Relaxed structures from a DFT study of a Ga vacancy near the interface of Al2O3 on In0.5Ga0.5As(110)

They can include metastable forms and reference structures, such as a clean host or a free molecule. Learned potentials proposed many of the starting structures, and made any amorphous part.

A periodic cell (Al60As54Ga29H4In24O90, charge -3), relaxed in r2SCAN:
261
Lattice="11.849 0 0 0 12.4576 0 0.4713 -0.3127 30.4117" pbc="T T T"
As 1.653 4.115 0.161
As 1.627 8.228 0.198
As 7.378 8.261 0.18
As 1.631 12.417 0.318
As 7.813 4.142 0.417
Ga 3.094 6.184 0.499
Ga 9.085 1.897 0.621
Ga 8.914 6.444 0.642
Ga 8.959 10.034 0.706
Ga 2.742 10.289 0.83
As 7.736 12.281 0.799
Ga 2.754 2.076 0.87
H 8.536 12.296 2.085
In 0.23 4.13 2.377
In 6.12 4.171 2.503
In 0.277 8.223 2.455
In 6.077 8.217 2.481
In 0.178 12.361 2.514
As 10.482 2.033 2.623
As 4.453 2.122 2.626
As 4.436 6.176 2.591
As 10.436 6.202 2.559
As 10.444 10.248 2.643
As 4.412 10.26 2.619
In 5.85 12.406 2.717
As 1.684 4.134 4.601
As 7.656 4.119 4.63
As 1.726 8.235 4.646
As 7.625 8.253 4.617
As 1.72 -0.047 4.65
As 7.597 -0.044 4.696
Ga 9.002 2.032 4.662
Ga 3.061 2.069 4.715
Ga 3.123 6.173 4.68
Ga 9.036 6.199 4.653
Ga 3.069 10.319 4.714
Ga 8.994 10.324 4.678
In 0.109 -0.03 6.739
As 10.343 2.038 6.738
In 6.056 4.12 6.746
In 11.948 4.121 6.712
As 4.442 6.185 6.75
As 10.347 6.197 6.744
In 6.048 8.259 6.748
In 11.947 8.274 6.722
As 4.449 10.343 6.747
As 10.341 10.356 6.739
In 6.032 -0.021 6.828
As 4.427 2.057 6.774
As 1.69 -0.022 8.819
As 1.664 4.135 8.813
As 7.618 4.128 8.844
Ga 3.044 6.212 8.811
As 1.675 8.289 8.807
As 7.613 8.281 8.847
Ga 3.062 10.355 8.815
Ga 8.977 10.368 8.839
As 7.601 -0.015 8.909
Ga 8.982 2.049 8.851
Ga 3.044 2.068 8.865
Ga 8.986 6.213 8.856
As 4.449 10.364 10.839
In 11.938 -0.021 10.926
As 4.385 2.072 10.94
As 10.316 2.052 10.92
In 5.999 4.144 10.95
In 11.905 4.132 10.925
As 4.392 6.219 10.857
As 10.333 6.23 10.927
In 11.939 8.322 10.936
As 10.306 10.378 10.893
In 6.004 0.012 11.047
In 6.025 8.274 10.982
Ga 2.996 6.237 12.913
Ga 3.125 10.365 12.93
As 1.705 -0.05 12.98
Ga 8.913 2.063 13.023
As 1.658 4.147 12.984
As 7.564 4.164 13.041
Ga 8.94 6.24 13.034
As 1.66 8.338 13.013
Ga 8.976 10.422 13.026
Ga 3.022 2.065 13.059
As 7.589 8.309 13.075
As 7.537 0.026 13.152
As 4.333 6.268 14.937
As 4.611 10.496 14.904
In 11.719 12.263 14.893
As 10.394 2.033 14.985
As 4.392 2.063 15.142
In 11.899 4.148 15.075
As 10.371 6.29 15.056
In 11.757 8.562 15.06
In 5.919 4.176 15.165
As 9.964 10.404 15.205
In 6.028 8.323 15.262
In 6.238 0.121 15.574
Ga 2.569 6.495 16.655
Ga 3.023 10.386 16.731
As 1.562 -0.054 16.896
As 7.912 3.815 16.883
Ga 2.744 2.054 16.993
Ga 8.868 6.025 17.014
As 1.408 8.546 17.148
Ga 9.383 1.808 17.277
As 1.434 4.276 17.311
As 6.811 7.191 17.471
As 7.613 0.247 17.785
H 3.974 10.567 17.987
H 7.196 3.909 18.222
O 3.464 6.612 18.343
O 10.619 9.776 18.32
O 10.7 2.729 18.414
O 9.935 5.477 18.84
O 3.404 1.436 18.86
O 10.507 0.37 19.043
Al 11.251 4.325 18.98
O 4.981 4.035 19.097
Al 11.028 11.229 19.103
Al 2.102 0.12 19.257
Al 3.789 5.26 19.375
Al 7.063 8.408 19.54
O 8.085 9.825 19.537
Al 3.834 7.824 19.561
O 5.092 9.021 19.577
Al 9.769 9.049 19.613
O 0.831 11.194 19.734
Al 11.163 1.731 19.896
O 8.785 7.633 19.88
Al 4.035 2.656 19.957
O 6.303 11.427 20.093
O 1.113 1.361 20.223
O 2.797 4.047 20.222
Al 9.01 6.006 20.236
Al 6.252 4.02 20.341
Al 4.845 10.579 20.342
O 3.216 11.297 20.292
O 2.305 8.379 20.385
Al 6.393 0.653 20.48
O 5.925 2.324 20.519
O 0.787 5.735 20.474
O 4.502 6.473 20.504
Al 1.9 10.121 20.546
O 7.367 5.363 20.555
O 11.004 3.574 20.676
O 10.056 10.686 20.749
Al 8.14 11.125 20.663
O 11.245 8.433 20.794
Al 0.828 7.401 20.941
O 8.08 0.465 21.048
O 6.691 7.941 21.346
Al 1.688 4.601 21.474
O 3.555 2.084 21.627
Al 5.945 6.319 21.553
O 10.688 1.186 21.667
Al 1.865 1.761 21.744
O 5.443 4.506 21.877
O 9.859 5.896 21.853
O 5.37 0.395 21.96
Al 11.133 9.913 21.956
O 1.163 9.959 22.15
O 4.974 10.158 22.131
Al 9.013 1.371 22.163
Al 10.276 4.169 22.177
O 7.783 10.432 22.348
O 1.177 3.175 22.505
Al 6.467 9.229 22.506
O 8.797 3.121 22.556
O 2.64 5.416 22.727
Al 4.92 1.962 22.832
O 0.609 7.098 22.769
O 1.433 0.472 22.913
Al 10.651 7.166 22.933
Al 11.49 0.397 23.014
O 5.218 6.588 23.144
O 10.413 8.876 23.233
Al 4.841 11.646 23.154
Al 4.347 5.013 23.284
O 11.031 11.232 23.294
O 8.944 0.431 23.677
O 11.167 4.34 23.686
Al 1.964 9.662 23.683
O 6.519 1.995 23.825
O 2.918 8.193 23.843
Al 1.993 6.614 23.909
Al 7.993 11.354 23.861
Al 7.677 3.321 24.039
O 4.329 3.395 23.979
O 4.166 0.737 24.053
O 3.174 10.943 24.093
O 6.173 8.723 24.162
O 6.307 11.704 24.18
O 11.216 1.523 24.346
Al 0.509 2.952 24.256
Al 2.424 0.487 24.403
Al 4.56 7.641 24.378
O 6.994 4.755 24.621
O 10.159 6.675 24.574
Al 10.736 10.043 24.598
O 2.103 2.172 24.914
O 3.634 6.023 24.897
O 0.719 9.69 24.915
O 8.88 10.305 24.96
Al 6.108 0.754 25.158
Al 9.544 1.27 25.181
Al 11.269 5.312 25.206
O 8.878 2.923 25.309
O 0.944 6.37 25.392
Al 3.726 2.748 25.485
O 12.133 3.814 25.817
O 7.754 0.532 25.947
Al 6.586 8.497 25.872
Al 3.325 10.969 25.925
O 2.106 -0.209 26.011
O 7.561 6.999 26.049
Al 9.317 7.01 26.102
O 4.859 8.147 26.113
O 5.043 1.759 26.275
Al 6.892 5.298 26.251
O 4.919 11.331 26.307
O 10.794 10.297 26.389
Al 3.824 5.58 26.61
O 3.039 3.949 26.682
O 10.244 5.631 26.727
O 10.129 1.408 26.843
O 2.538 9.665 26.818
Al 0.681 9.917 26.757
Al 8.995 10.083 26.77
O 7.164 9.784 26.931
Al 9.022 3.024 27.114
O 5.416 5.406 27.057
Al 1.221 6.788 27.126
Al 1.366 3.644 27.196
O 9.479 8.342 27.252
O 7.773 4.287 27.447
O 2.94 6.926 27.431
Al 3.777 8.534 27.501
O 12.181 8.244 27.576
Al 1.799 0.316 27.749
Al 7.928 0.332 27.698
Al 5.765 10.685 27.687
O 0.978 1.965 27.791
O 0.785 5.234 27.932
O 0.541 11.452 27.935
Al 4.984 1.188 28.025
O 9.087 11.462 27.956
O 3.411 0.56 28.25
Al 11.119 1.84 28.213
O 6.294 -0.15 28.261
O 8.087 1.974 28.266
O 10.431 3.487 28.294
Al 10.893 5.186 28.314
O 4.772 9.519 28.509
Al 10.684 8.229 28.591
Al 10.751 11.466 28.735
Al 6.985 3.307 28.811
O 5.463 2.557 28.956
O 10.532 6.578 29.326
O 10.724 0.689 29.472
O 10.599 9.797 29.457
H 4.635 5.877 29.762

A periodic cell (Al60As54Ga29H4In24O90, charge -2, net moment 1 μB), relaxed in r2SCAN:
261
Lattice="11.849 0 0 0 12.4576 0 0.4713 -0.3127 30.4117" pbc="T T T"
As 1.621 4.093 0.174
As 1.61 8.207 0.209
As 7.372 8.266 0.179
As 1.605 12.386 0.334
As 7.815 4.153 0.428
Ga 3.069 6.157 0.507
Ga 9.084 1.912 0.63
Ga 8.912 6.458 0.652
Ga 8.948 10.049 0.705
As 7.727 12.29 0.799
Ga 2.714 2.048 0.888
Ga 2.716 10.265 0.868
H 8.52 12.304 2.089
In 0.203 4.101 2.393
In 6.101 4.138 2.503
In 0.259 8.198 2.465
In 6.058 8.185 2.477
In 0.151 12.33 2.532
As 4.429 2.088 2.633
As 4.417 6.141 2.596
As 10.418 6.179 2.575
As 10.46 2.004 2.651
As 4.392 10.224 2.651
As 10.42 10.219 2.657
In 5.83 12.373 2.714
As 1.661 4.081 4.614
As 7.628 4.063 4.642
As 7.593 8.198 4.624
Ga 3.036 2.015 4.722
Ga 8.973 1.976 4.688
Ga 3.102 6.118 4.686
Ga 9.005 6.147 4.66
As 1.708 8.182 4.657
Ga 3.045 10.268 4.747
Ga 8.963 10.269 4.684
As 1.694 12.358 4.67
As 7.568 12.358 4.705
In 11.915 4.044 6.716
In 11.918 8.198 6.72
As 10.311 10.278 6.748
As 4.396 1.98 6.786
As 10.311 1.961 6.776
In 6.029 4.04 6.757
As 4.414 6.105 6.762
As 10.316 6.122 6.752
In 6.015 8.184 6.751
As 4.417 10.268 6.792
In 6.001 12.36 6.831
In 11.925 12.351 6.752
As 1.621 4.036 8.827
Ga 3.011 6.107 8.815
As 1.645 8.188 8.809
Ga 8.943 10.269 8.839
As 1.65 12.338 8.844
Ga 2.999 1.97 8.862
Ga 8.95 1.95 8.894
As 7.585 4.028 8.866
Ga 8.952 6.113 8.855
As 7.58 8.184 8.852
Ga 3.024 10.258 8.861
As 7.569 12.344 8.918
As 4.338 1.951 10.938
In 11.86 4.009 10.934
As 4.362 6.096 10.863
As 10.289 6.106 10.931
In 11.899 8.199 10.916
As 4.404 10.241 10.909
As 10.275 10.262 10.895
In 5.955 -0.104 11.031
As 10.27 1.926 10.994
In 5.958 4.011 10.962
In 5.988 8.156 10.977
In 11.907 12.318 10.953
Ga 2.964 6.098 12.905
Ga 2.984 1.941 13.046
As 1.62 4.013 12.994
Ga 8.864 6.061 13.004
As 1.61 8.193 13.004
Ga 3.086 10.218 13.013
Ga 8.947 10.284 13.013
As 1.685 12.272 13.014
As 7.486 -0.132 13.148
Ga 8.865 1.919 13.112
As 7.492 4.002 13.083
As 7.563 8.17 13.063
As 4.294 6.156 14.933
In 11.594 8.332 14.921
In 11.74 12.088 14.941
As 10.269 6.064 15.014
As 10.411 1.871 15.082
As 4.359 1.966 15.128
In 11.901 4.012 15.11
As 4.484 10.251 15.107
In 5.883 4.085 15.235
As 9.923 10.27 15.193
In 6.052 8.146 15.259
In 6.105 -0.046 15.469
Ga 2.515 6.352 16.624
Ga 2.708 9.931 16.792
Ga 2.763 1.947 17
As 7.849 3.628 16.982
As 1.616 12.215 16.979
Ga 8.88 5.892 17.06
As 1.031 8.181 17.102
As 1.46 4.158 17.323
Ga 9.657 1.591 17.449
As 6.871 7.14 17.506
As 7.332 0.796 17.692
H 3.469 9.508 18.208
H 7.184 3.885 18.329
O 3.465 6.672 18.254
O 10.676 9.919 18.272
O 10.755 2.828 18.484
O 10.544 0.486 18.94
O 3.442 1.478 18.878
O 9.949 5.513 18.851
O 4.99 4.114 19.084
Al 11.334 4.44 19.067
Al 11.111 11.332 19.099
Al 2.16 0.167 19.305
Al 3.88 8.015 19.345
Al 3.835 5.388 19.363
Al 7.122 8.5 19.522
O 8.143 9.941 19.472
O 5.264 9.123 19.558
Al 9.834 9.151 19.555
O 8.852 7.738 19.844
O 0.86 11.293 19.842
Al 11.216 1.836 19.94
Al 4.04 2.76 19.946
O 6.363 11.551 20.043
O 1.151 1.437 20.231
O 2.819 4.163 20.202
Al 9.022 6.105 20.23
O 3.295 11.309 20.212
Al 6.272 4.112 20.32
O 2.327 8.425 20.31
O 0.735 5.764 20.402
O 4.55 6.658 20.393
Al 4.944 10.645 20.364
Al 6.406 0.743 20.547
O 5.953 2.413 20.543
O 7.39 5.451 20.537
Al 1.96 10.155 20.538
O 11.041 3.637 20.734
O 11.311 8.555 20.71
O 10.104 10.801 20.713
Al 8.186 11.2 20.659
Al 0.845 7.458 20.856
O 8.12 0.558 21.017
O 6.781 8.018 21.341
Al 1.691 4.68 21.454
Al 5.937 6.438 21.496
O 10.71 1.214 21.636
O 3.58 2.167 21.613
Al 1.896 1.843 21.76
O 5.42 4.632 21.814
O 9.872 5.981 21.846
Al 11.194 9.992 21.916
O 5.364 0.444 21.965
O 1.227 10.008 22.144
O 5.034 10.223 22.128
Al 9.044 1.443 22.164
Al 10.273 4.258 22.198
O 7.822 10.515 22.329
O 1.205 3.256 22.506
Al 6.526 9.285 22.51
O 8.816 3.186 22.56
O 2.657 5.502 22.686
O 0.627 7.141 22.701
Al 4.93 2.026 22.837
O 1.464 0.542 22.908
Al 10.681 7.227 22.936
Al 11.521 0.459 23.006
O 5.221 6.688 23.096
O 10.456 8.944 23.178
Al 4.855 11.694 23.177
Al 4.366 5.1 23.253
O 11.074 11.292 23.271
O 8.976 0.494 23.666
O 11.183 4.423 23.689
Al 2.001 9.725 23.685
O 6.536 2.049 23.815
O 2.94 8.254 23.834
Al 2.01 6.686 23.877
Al 8.022 11.42 23.862
Al 7.688 3.379 24.046
O 4.353 3.471 23.95
O 4.18 0.804 24.051
O 3.221 10.996 24.091
O 6.216 8.786 24.158
O 6.335 11.766 24.17
O 11.234 1.599 24.32
Al 0.529 3.03 24.254
Al 2.443 0.568 24.409
Al 4.585 7.71 24.361
O 6.999 4.815 24.614
O 10.192 6.762 24.579
Al 10.766 10.095 24.569
O 2.128 2.251 24.904
O 3.667 6.08 24.868
O 0.747 9.745 24.9
O 8.909 10.351 24.936
Al 6.127 0.806 25.166
Al 9.567 1.334 25.179
Al 11.296 5.385 25.212
O 8.893 2.983 25.306
O 0.971 6.441 25.37
Al 3.756 2.829 25.47
O 12.155 3.882 25.814
O 7.784 0.581 25.935
Al 6.614 8.554 25.869
Al 3.353 11.041 25.929
O 2.123 -0.145 26
O 7.588 7.057 26.046
Al 9.342 7.077 26.11
O 4.882 8.214 26.093
Al 6.913 5.359 26.249
O 5.06 1.826 26.265
O 4.951 11.418 26.294
O 10.817 10.352 26.359
Al 3.846 5.649 26.589
O 3.06 4.019 26.668
O 10.27 5.695 26.726
Al 0.699 9.977 26.746
O 10.159 1.474 26.836
O 2.561 9.735 26.808
Al 9.028 10.143 26.756
O 7.193 9.851 26.914
O 5.436 5.48 27.047
Al 9.046 3.089 27.113
Al 1.244 6.853 27.114
Al 1.39 3.705 27.193
O 9.503 8.408 27.258
O 7.792 4.348 27.446
O 2.963 6.994 27.408
Al 3.801 8.598 27.481
O 12.202 8.306 27.569
Al 1.812 0.373 27.743
Al 7.955 0.388 27.691
Al 5.793 10.75 27.673
O 0.996 2.022 27.782
O 0.812 5.298 27.922
O 0.55 11.511 27.926
O 9.119 11.52 27.946
Al 4.995 1.245 28.02
Al 11.137 1.901 28.219
O 6.319 -0.087 28.251
O 3.425 0.605 28.251
O 8.109 2.031 28.252
O 10.452 3.55 28.293
Al 10.92 5.247 28.316
O 4.8 9.58 28.483
Al 10.709 8.282 28.598
Al 7.002 3.358 28.806
Al 10.77 11.52 28.752
O 5.478 2.616 28.94
O 10.549 6.631 29.329
O 10.734 0.748 29.477
O 10.611 9.848 29.466
H 4.603 5.846 29.764

A periodic cell (Al60As54Ga29H4In24O90, charge +3), relaxed in r2SCAN:
261
Lattice="11.849 0 0 0 12.4576 0 0.4713 -0.3127 30.4117" pbc="T T T"
As 1.62 4.102 0.125
As 1.594 8.206 0.174
As 7.329 8.27 0.161
As 1.595 12.403 0.306
As 7.807 4.162 0.433
Ga 3.058 6.164 0.473
Ga 9.049 1.923 0.645
Ga 8.872 6.479 0.663
Ga 8.899 10.048 0.72
Ga 2.696 10.27 0.817
As 7.702 12.294 0.792
Ga 2.713 2.062 0.854
H 8.507 12.309 2.076
In 0.18 4.093 2.33
In 0.242 8.189 2.42
In 6.019 8.171 2.437
In 6.083 4.124 2.47
In 0.122 12.317 2.483
As 10.453 1.995 2.644
As 4.422 2.074 2.609
As 4.401 6.119 2.568
As 10.411 6.17 2.557
As 4.37 10.212 2.612
As 10.407 10.203 2.646
In 5.807 12.353 2.67
Ga 8.961 1.944 4.649
As 1.659 4.046 4.556
As 7.628 4.03 4.607
Ga 3.088 6.08 4.637
Ga 8.996 6.112 4.614
As 1.713 8.149 4.605
As 7.596 8.164 4.567
Ga 8.951 10.237 4.648
As 1.693 12.327 4.615
Ga 3.025 1.981 4.667
Ga 3.032 10.239 4.687
As 7.567 12.325 4.661
In 11.92 3.987 6.632
In 6.011 8.132 6.649
In 11.921 8.141 6.631
As 4.405 1.924 6.742
As 10.327 1.907 6.739
In 6.024 3.987 6.681
As 4.421 6.052 6.721
As 10.331 6.064 6.708
As 4.425 10.217 6.736
As 10.331 10.224 6.711
In 11.93 12.299 6.668
In 6.003 12.307 6.752
Ga 3.018 6.031 8.739
As 1.666 8.116 8.731
As 7.616 8.113 8.747
Ga 3.017 1.894 8.781
Ga 8.976 1.89 8.815
As 7.612 3.95 8.797
As 1.648 3.958 8.757
Ga 8.963 6.034 8.762
Ga 3.03 10.191 8.761
Ga 8.973 10.19 8.764
As 1.667 12.269 8.776
As 7.62 12.271 8.834
In 5.995 3.906 10.845
In 11.921 3.931 10.843
As 4.422 5.987 10.789
In 5.998 8.065 10.784
In 11.914 8.075 10.784
As 4.423 10.149 10.832
As 4.383 1.847 10.886
As 10.319 5.998 10.861
As 10.326 10.173 10.859
In 5.989 12.248 10.866
In 11.936 12.247 10.851
As 10.317 1.853 10.955
Ga 3.128 5.966 12.848
As 1.702 8.005 12.843
Ga 8.866 10.129 12.835
Ga 3.03 1.854 12.946
As 1.708 3.926 12.924
Ga 8.947 5.96 12.905
As 7.582 8.035 12.896
Ga 3.052 10.074 12.853
As 1.723 12.17 12.932
Ga 8.924 1.883 13.012
As 7.547 3.923 13.005
As 7.56 12.244 13.044
In 11.881 7.935 14.821
As 10.301 10.011 14.839
In 5.63 12.195 14.777
In 11.914 12.104 14.932
As 10.329 5.859 14.96
As 4.422 6.001 14.982
In 6.076 8.019 15.006
As 4.338 9.987 15.01
As 10.473 1.786 15.058
As 4.354 1.947 15.146
In 12.077 3.909 15.061
In 6.053 3.916 15.153
Ga 2.649 6.336 16.654
Ga 2.672 9.918 16.827
As 8.922 10.099 16.851
As 1.663 12.231 16.995
Ga 2.792 1.997 17.065
As 7.981 3.591 17.136
Ga 9.124 5.817 17.099
As 1.06 8.115 17.119
As 7.668 7.891 17.18
As 1.56 4.21 17.303
Ga 10.009 2.003 17.432
O 3.626 6.705 18.245
H 3.491 9.533 18.201
O 10.329 10.075 18.186
H 7.314 3.678 18.491
O 11.132 2.961 18.552
O 10.412 0.655 18.911
O 3.418 1.52 18.911
O 10.021 5.574 18.895
O 5.029 4.165 19.123
Al 11.002 11.486 19.125
Al 2.152 0.197 19.341
Al 11.478 4.604 19.262
Al 3.874 5.425 19.411
Al 3.895 8.046 19.387
O 5.303 9.16 19.533
Al 7.093 8.537 19.645
O 8.098 9.982 19.608
Al 9.794 9.194 19.714
O 0.781 11.259 19.744
O 8.821 7.755 19.854
Al 4.047 2.793 19.99
O 6.315 11.718 19.962
Al 11.226 1.934 20.059
O 2.826 4.215 20.217
O 3.246 11.314 20.17
O 1.135 1.409 20.305
Al 9.022 6.117 20.28
O 2.303 8.423 20.275
Al 4.94 10.716 20.337
O 5.95 2.389 20.429
Al 6.275 4.11 20.404
O 0.71 5.739 20.402
O 4.579 6.707 20.431
O 7.374 5.486 20.497
Al 1.91 10.157 20.507
O 11.34 8.647 20.596
O 10.113 10.853 20.672
Al 6.33 0.768 20.797
O 10.919 3.675 20.81
Al 8.129 11.28 20.751
Al 0.82 7.469 20.875
O 8.075 0.614 21.08
O 6.77 8.04 21.395
Al 1.729 4.687 21.527
Al 5.925 6.451 21.58
O 10.673 1.218 21.666
O 3.567 2.235 21.664
Al 1.889 1.854 21.839
O 5.443 4.638 21.879
O 9.842 6.017 21.887
Al 11.225 10.044 21.937
O 5.21 0.446 22.048
O 1.231 10.03 22.129
O 5.024 10.256 22.076
Al 9.018 1.484 22.245
Al 10.19 4.286 22.307
O 7.79 10.573 22.364
O 1.16 3.282 22.523
O 8.736 3.213 22.623
Al 6.496 9.331 22.565
O 2.674 5.529 22.723
O 0.596 7.138 22.675
O 1.428 0.561 22.974
Al 4.821 2.021 23.011
Al 10.662 7.224 23.022
Al 11.478 0.487 23.073
O 10.44 8.953 23.108
O 5.208 6.707 23.154
Al 4.753 11.652 23.243
O 11.045 11.303 23.261
Al 4.384 5.116 23.373
O 8.962 0.498 23.706
Al 1.982 9.723 23.713
O 11.149 4.47 23.752
O 2.908 8.245 23.825
O 6.454 2 23.862
Al 1.996 6.688 23.93
O 4.288 3.48 24.035
Al 7.97 11.456 23.962
O 4.088 0.78 24.147
Al 7.565 3.352 24.134
O 3.236 10.934 24.134
O 6.159 8.823 24.187
O 6.265 11.738 24.161
Al 0.479 3.073 24.334
O 11.182 1.644 24.355
Al 4.547 7.738 24.411
Al 2.351 0.639 24.509
O 10.164 6.812 24.644
Al 10.719 10.088 24.568
O 6.859 4.802 24.655
O 3.643 6.094 24.92
O 0.696 9.733 24.883
O 8.867 10.306 24.929
O 2.078 2.315 24.955
Al 9.501 1.343 25.239
Al 5.982 0.672 25.305
Al 11.263 5.416 25.299
O 8.808 2.981 25.35
O 0.937 6.471 25.397
Al 3.708 2.878 25.59
O 7.733 0.496 25.943
O 12.112 3.912 25.89
Al 6.576 8.582 25.907
O 2.065 -0.142 26.044
Al 3.346 11.092 25.979
O 7.542 7.078 26.054
O 4.838 8.263 26.125
Al 9.29 7.108 26.176
O 5.016 1.865 26.333
Al 6.854 5.386 26.292
O 10.778 10.387 26.334
O 4.96 11.562 26.289
Al 3.799 5.685 26.665
O 3.004 4.064 26.752
O 10.21 5.718 26.774
O 2.526 9.775 26.809
Al 0.652 10.013 26.756
Al 9.001 10.169 26.778
O 10.097 1.488 26.879
O 7.151 9.9 26.921
O 5.391 5.525 27.106
Al 8.996 3.128 27.159
Al 1.198 6.896 27.16
Al 1.339 3.737 27.303
O 9.459 8.447 27.3
O 2.916 7.041 27.438
O 7.747 4.389 27.479
Al 3.748 8.641 27.515
O 12.152 8.351 27.581
Al 7.937 0.404 27.722
Al 5.773 10.812 27.694
Al 1.762 0.371 27.831
O 0.951 2.024 27.819
O 0.754 5.351 27.967
O 0.49 11.516 27.953
O 9.096 11.532 27.974
Al 4.962 1.285 28.094
O 8.034 2.061 28.247
O 6.294 -0.044 28.292
O 3.401 0.6 28.257
Al 11.092 1.916 28.253
O 10.414 3.57 28.322
Al 10.867 5.274 28.368
O 4.737 9.673 28.474
Al 10.676 8.314 28.639
Al 6.948 3.393 28.841
Al 10.73 11.537 28.812
O 5.421 2.658 29.015
O 10.51 6.666 29.368
O 10.691 0.77 29.516
O 10.58 9.868 29.512
H 4.606 5.862 29.745
